Calculated properties

compound & space group & theory & remark & formation enthalpy [eV per atom] \\
\hline
Re$_2$AuGa & P4/mmm & PET-OMat-S (machine-learned potential) & - & 0.49 \\
Bi2P2Te3 & R-3m & PBE & doubtful: it includes the strain energy of another functional's geometry & 0.17 \\
ordered Hf$_{0.5}$Zr$_{0.5}$GeO$_4$ & C222 & PBE & - & -2.42 \\
Ti3Ta3Al2C4 & P3m1 & PBEsol & doubtful: it includes the strain energy of another functional's geometry & -0.76 \\